transition-state theory on HSE06-D3(BJ)//r²SCAN+rVV10 predicts that the reaction Si-H* + Ru(tmm)(CO)3 → Si-Ru(CO)3(tmm·H)* (Ru(tmm)(CO)3 = tricarbonyl(trimethylenemethane)ruthenium) on α-cristobalite SiO2(101) with 4.9 Si-H per nm² (1.63 nm² cell, gas at 10 Pa) (remark: r2SCAN+rVV10 missed its lab check on sticking probabilities; with estimated vibrations) has a log10 of the rate constant from the adsorbed state in s⁻¹ at 250 °C of -10.3. transition-state theory on rev-vdW-DF2//r²SCAN+rVV10 predicts that the reaction O-[C4H12NSi]* + Ru(EtCp)2 → O-Ru(EtCp)* + [C4H12NSi]EtCp (Ru(EtCp)2 = bis(ethylcyclopentadienyl)ruthenium) at a full inhibitor layer of bis(dimethylamino)dimethylsilane (bound by SiMe2(NMe2)2 + H* → SiC4H12N* + C2H7N; 3.1 per nm²), less one molecule per cell, on amorphous Ta2O5 with 4.7 OH per nm² (1.27 nm² cell, gas at 10 Pa) (remark: not checked against measurements; from a constrained structure, not a true saddle; one patch of a glass that a learned potential made; the slab has a lower form; with estimated vibrations) has a log10 of the rate constant from the adsorbed state in s⁻¹ at 250 °C of -35.0. r2SCAN gives the Ti-C pair (Ti on Mo's site and interstitial C) in Mo (Im-3m) (108-site supercell) a Ti–C distance in the lowest-energy configuration found of 1.93 Å. ωB97X-D3(BJ) gives an intermediate of the gas-phase ligand exchange BF3 + BCl3 → BClF2 + BCl2F (singlet, with both the old and the new bonds) a ΔS with respect to the free reactants at 298 K and 1 bar of -151.6 J/(mol K) and a Hirshfeld group charge Q of the atoms originating from the first reactant of -0.04 e. r²SCAN on HSE06 geometries gives a H interstitial defect paired with Ag on a lattice site in c-Si (charge -1, spin 1/2, about Cs symmetry, nucleus: Si with 4 Si at 2.36 to 2.37 Å, 2.36 Å from the atom with the most spin, mean of 2 alike) (remark: not fully relaxed; the isotropic part lacks core polarization) an A_iso(²⁹Si) of -17.4 MHz and an anisotropic ²⁹Si hyperfine constant b (A∥ = a + 2b) of -3.42 MHz. HSE06 gives a C substitutional on Se in cristobalite-like GeSe2 (I-42d) (remark: a further charge may be stable) a highest stable charge state of 0.00 e and a lowest value of q among the stable charge states of -2 e. r²SCAN on HSE06 geometries predicts that a N vacancy paired with an Al substitutional on Si in beta-N4Si3 (P63/m) (charge +1, spin 1/2, on the N site with 3 Si at a mean 1.73 Å, about Cs symmetry, nucleus: N with 3 Si at 1.69 to 1.76 Å, 1.69 Å from the atom with the most spin) (remark: this charge is never the stable one; in a test radical the isotropic part was over 25% off the all-electron value) has a ¹⁴N isotropic hyperfine coupling constant of 18.9 MHz and a dipolar hyperfine coupling T of ¹⁴N (A∥ = A_iso + 2T) of 3.33 MHz. r²SCAN+rVV10 gives layered h-AlN (constrained flat) with 16.7% B on the cation sublattice and the dopants successively filling adjacent c-planes (stress-free, Al40B8N48 cell) an average Bader charge of Al of 2.51 e, an average Bader charge of B of 2.23 e and an average Bader charge of N of -2.46 e. r2SCAN gives an O atom (bonded to 3 In and 1 Zn; 2.67 Å from the defect) at an O vacancy holding two H (charge +2; as one H on metal and a hydroxyl; the missing O was bonded to 3 In and 1 Zn; nearest metals Zn at 1.9 Å, In at 2.2 Å, In at 2.2 Å, In at 2.7 Å and Zn at 3.3 Å) in amorphous indium-zinc oxide (1:1 In:Zn) (remark: not checked against measurements; a learned potential made the glass; the structure isn't a minimum in HSE06; without the cell's charged background, about 0.2 eV higher per unit of positive charge; with the core hole its sign may differ) an initial-state contribution to the O 1s binding energy shift from the average over O atoms in the defect-free film of 0.33 eV and an O 1s binding energy shift in the initial-state approximation, relative to the same atom without the defect of 0.40 eV. vdW-DF2 gives TiBr4 adsorbed on the clean Cu(111) surface (coverage 1.14 per nm², intact) (remark: the same calculation in r2SCAN+rVV10 missed its lab check) an adsorption energy E_ads (negative = exothermic) of -0.27 eV. HSE06 on r²SCAN geometries gives an In atom (neighbours O at 2.02, 2.12, 2.14 and 2.39 Å; nearest metal Zn at 2.93 Å; 1.66 Å from the defect) with the most spin in its sphere at an O vacancy (charge +1; the missing O was bonded to 2 In and 2 Zn; nearest metals In at 1.7 Å, In at 2.1 Å, Zn at 2.4 Å, Zn at 2.7 Å and Zn at 2.9 Å) in amorphous In-Ga-Zn-O (In:Ga:Zn = 5:1:6) (remark: not checked against measurements; a learned potential made the glass; it may ionize in a larger cell; this method's Ga and In couplings were 30 to 70% too small in two measured radicals; the isotropic part lacks core polarization; this form is never the stable one in HSE06) an isotropic hyperfine interaction with the indium-115 nucleus of 3368 MHz, a ¹¹⁵In A-tensor principal value (smallest by absolute value) of 3284 MHz, a ¹¹⁵In hyperfine interaction along the principal axis of second-strongest coupling of 3288 MHz and a largest-magnitude principal value of the ¹¹⁵In hyperfine tensor of 3531 MHz. B2GP-PLYP-D3(BJ)//ωB97X-D3(BJ) predicts that the gas-phase dissociative ionization e⁻ + HfCl4(PMe3) → HfCl3(PMe3)⁺ + Cl + 2 e⁻ (remark: not checked against measurements) has a thermodynamic threshold (T = 0 K) of 10.58 eV. RPBE + dilute-defect thermodynamics predicts that Zr substituting for Al and paired with an Al self-interstitial in hexagonal Al3Zr4 (P6/mmm) (lowest such form found) (remark: not checked against measurements) has an effective formation energy at 300 °C in the stoichiometric crystal of 4.56 eV, an apparent defect formation energy at 300 °C, 0.2 at.% excess Al of 5.16 eV and an apparent defect formation energy at 300 °C, 0.2 at.% excess Zr of 3.95 eV. r²SCAN+rVV10 predicts that a Si atom (bonded to O and 3 C) of intact adsorbed SiMe3(OMe) on clean α-Al2O3(0001) (coverage 0.73 per nm²) (remark: at best metastable, as a reacted form is lower) has a Si–O bond length of 1.73 Å, a length of the shortest silicon–carbon bond of 1.85 Å, a largest bonded Si–C distance of 1.86 Å and a perpendicular height above the outermost heavy atom of the adsorbate-free substrate of 3.3 Å. scalar-relativistic CCSD(T) predicts that the He + Mo system (two neutral atoms in free space) (lowest electronic state found, head-on collision, by centre-of-mass energy) (remark: not checked against measurements) has a distance of closest approach at 1000 eV of 0.2626 Å and a distance of closest approach at 3000 eV of 0.1476 Å. HISS predicts that a Ge dangling bond (backed by three Ge) with added H near the interface of GeO2 on Ge(001) (model 2) (0.0 Å into the Ge from interface 2) (remark: one site in one model; shallow levels aren't counted; a lower structure may be missing) has a charge state of lowest formation energy over the whole Ge band gap of 0.00 e. r2SCAN gives antipolar orthorhombic (Pbca) HfO2 with Al on 6.25% of the cation sites and compensating vacancies on 1.56% of the O sites (clamped to the polar phase's (001) plane at 0% biaxial strain, in its own lowest orientation, one quasi-random Hf30Al2O63 cell) (remark: not checked against measurements) a shortest pseudocubic lattice parameter of 4.988 Å, an intermediate pseudocubic lattice constant of 5.010 Å and a largest pseudocubic lattice parameter of 5.244 Å. ωB97M-V//ωB97X-D3(BJ) gives the AsI⁺ + I dissociation pathway of isolated AsI2⁺ (remark: not checked against measurements) a fragmentation energy at 0 K of 2.18 eV. r2SCAN gives P21/c ZrO2 with 6.25% of the cations replaced by Sr, charge-balanced by O vacancies at 3.12% site concentration (clamped to the polar phase's (001) plane at +2% biaxial strain, in its own lowest orientation, one quasi-random Zr30Sr2O62 cell) (remark: not checked against measurements) a shortest pseudocubic lattice parameter of 5.180 Å, an intermediate pseudocubic lattice constant of 5.188 Å and a largest pseudocubic lattice parameter of 5.416 Å. r²SCAN+rVV10 on rescaled r²SCAN geometries predicts that the bound I–vacancy pair, with the vacancy on the N site, in cubic NTi (Fm-3m) (I next to 6 Ti and 12 N) (remark: not checked against measurements; the small cell strains the interstitial, raising its energy; the small cell strains the trapped impurity, raising its energy) has an E_b of interstitial I to the vacancy (no ZPE, E_b > 0 for attraction) of 6.65 eV and an E_b(I–vacancy) for interstitial I (positive = bound, incl. r²SCAN ZPE) of 6.65 eV. r²SCAN+rVV10//rev-vdW-DF2 predicts that cyclo[CH(SiCl2)CHCHCHCH](ads) → C5H5(ads) + SiCl2(ads) over Si-terminated Mo3Si (110) (remark: not checked against measurements) has a reaction energy relative to isolated adsorbed species, without coadsorbate interactions of 0.50 eV. r²SCAN+rVV10 gives a free-standing (110) film of 8 cation layers cut from polar orthorhombic (Pca21) ZrO2 (polar axis c, with 5 H2O taken up on each face per 37 Å² cell) (remark: not checked against measurements; some molecules are loosely bound and turn easily; sensitive to the arrangement of H; the k-mesh can miss a band edge) an E_vac − E_CBM(bulk) averaged over both faces of 1.38 eV. r2SCAN predicts that an In atom (bonded to 5 O at 2.09 to 2.22 Å) in amorphous In-Ga-Zn-O (In:Ga:Zn = 2:2:1) (defect-free, quenched sample 1) (remark: such values missed their lab check, which had only other elements; a learned potential made the glass) has a QCC C_Q for In-115 of -161 MHz and an electric-field-gradient (EFG) asymmetry η of 0.62. r2SCAN predicts that P21/c ZrO2 with 3.12% of the cations replaced by Ba, charge-balanced by O vacancies at 1.56% site concentration (stress-free, one quasi-random Zr31BaO63 cell) (remark: not checked against measurements) has an energy difference from the polar Pca2_1 phase, E − E(Pca2_1) of -34.9 meV per formula unit. CCSD(T)//ωB97X-D3(BJ) gives the gas-phase dissociation CoO → Co + O (remark: not checked against measurements; some of this molecule's thresholds have a large triples correction) a BDE at 0 K of 4.49 eV. r²SCAN with HSE06 band edges predicts that Sn on P's site in zinc-blende BP (F-43m) (remark: a further charge may be stable; this method missed its lab check) has a highest stable charge state of 0.00 e and a lowest value of q among the stable charge states of -1 e. RPBE on rescaled rev-vdW-DF2 geometries gives F in place of one Si atom in the top plane of the Mo/Si-terminated tetragonal MoSi2(110) surface (F relaxes off the site) (remark: the same calculation in rev-vdW-DF2 missed its lab check on pure metals) an E_f(F_Si) vs. HF(g) − 0.5 H2(g) and solid Si of 0.23 eV and a ΔE_seg (this site minus the equivalent site at 4.5 Å depth) of -3.47 eV. scalar-relativistic Hartree-Fock predicts that the K + Rh system (two neutral atoms in free space) (lowest electronic state found, spin-unrestricted) (remark: unlike r2SCAN's) has a number of unpaired electrons (n_α − n_β) at r = 0.4 Å of 0.00, a number of unpaired electrons (n_α − n_β) at r = 1.8 Å of 2 and a number of unpaired electrons (n_α − n_β) at r = 2 Å of 2. PBE0-D3(BJ)/SMD//B3LYP-D4 gives Ge–O bond cleavage in Ge(OH)3-OGe(OH)3 (GeO2 cluster model) by HF2⁻ and NH4⁺ in aqueous solution (3 further explicit waters, etchant at 1 mol/L, its parts already together, associative path) (remark: this method missed its lab check) a relative Gibbs energy of the pre-reactive complex (25 °C, separated reactants as zero) of 2.8 kJ/mol, a Gibbs free energy change at 25 °C from the separated reactants to transition state 1 (Ge-F bond-forming step) of 22.0 kJ/mol, a free energy of intermediate 1 (adduct) at 25 °C with respect to the separated reactants of 4.8 kJ/mol, a relative free energy at 25 °C of the adduct formed as the second intermediate, with the sum of the isolated reactants set to zero of 6.9 kJ/mol, a Gibbs free energy of TS3 (Ge-O bond cleavage) relative to the separated reactants at 25 °C of 15.1 kJ/mol and a ΔG of the product complex vs. separated reactants (25 °C) of 7.7 kJ/mol. B3LYP-D4/C-PCM predicts that the aqueous cleavage of the Si-O bond of Si(OH)2-O in the ring Si(OH)2O(Si(OH)2O)2 (a cluster model of strained SiO2) by acid hydrolysis with H3O⁺ (3 further explicit waters, etchant at 1 mol/L, associative path) (remark: this method missed its lab check; probably too high, as the hydronium must stay beside the bond) has a free-energy increase ΔG at 25 °C between the two states identified by ωB97M-V as setting the barrier of 84.3 kJ/mol. r²SCAN+rVV10 gives the reaction Si-O + H2 → Si-H + H-O of one molecule with one Si-O bond in FSG (SiOF) with 7 at.% F (modeled as Si36F8O68) (at one 1.62 Å bond picked as typical, with the attacked Si bonded to 4 O, and the leaving O to 2 Si at an angle of 142° to the bond, with the molecule beside it, before it reacts) (remark: the glass is a bond-switching model) a Bader charge on the attacked Si atom of 3.28 e, a Bader charge on the leaving O atom of -1.63 e, a Bader charge on the attacking H atom of the molecule of -0.02 e and a Bader effective charge of the H atom that undergoes transfer of 0.03 e. LAK on r²SCAN geometries predicts that an O atom (bonded to 2 In and 2 Zn at 1.90 to 2.35 Å) in am-InGaZnO4 (defect-free, quenched sample 8) (remark: such values missed their lab check; a learned potential made the glass) has a NQCC C_Q for ¹⁷O of 2.89 MHz.